First-principles data

## ordered Sn₀.₅Si₀.₅Pb [R3m]
SCAN+rVV10 results
remark: doubtful: it includes the strain energy of another functional's geometry
enthalpy of mixing ΔH_mix from the R3m end members SnSi₃ and SnPb₃: 161.0 meV per atom

## Sn₂Pb₅Si (tin lead silicide) [R3m]
DFT (PBEsol) results
remark: doubtful: the cell and its end members may not have kept one structure
enthalpy of mixing ΔH_mix from the R3m end members SnSi₃ and SnPb₃: 78.77 meV per atom